K2TiO3 (Cmcm) was studied in DFT-HSE06, where its calculated direct gap Eg^dir equals 5.19 eV.
Within HSE06+D3, WOsLiO6 (Pbcn) is found to have a calculated direct gap Eg^dir of 1.83 eV and a density ρ of 8.33 g/cm3.